Simulation summary

| crystal | space group | system | method | remark | result |
|---|---|---|---|---|---|
| Ni2Si | Pnma | Br migration by the interstitial mechanism, at rest Br takes a site of Si and pushes that atom out | r2SCAN+rVV10 on rescaled r2SCAN geometries | not checked against measurements; the whole cell distorts with the interstitial, so it may depend much on the cell's size; the small cell strains the interstitial, raising its energy; the small cell strains the saddle, raising its energy; the whole cell distorts at a saddle, so it may depend much on the cell's size; an unconverged hop may be higher; a lower path may have been missed | E_m (3D diffusion, without ZPE) 0.95 eV; E_m for 3D diffusion (incl. r2SCAN ZPE) 0.94 eV |
| Ir(111)-(2×2)-O (θ = 1/4, fcc sites) | - | surface O atom (bonded to 3 Ir, and to B of the adsorbate; level with the adsorbate-free surface's top heavy atom) beside intact adsorbed BMe3, adsorbate coverage of 0.98 per nm² | PBEsol ΔSCF on r2SCAN+rVV10 geometries | its lab check passed, but had no case like this | BE(O 1s) relative to the Fermi edge with single-line experimental calibration 530.99 eV |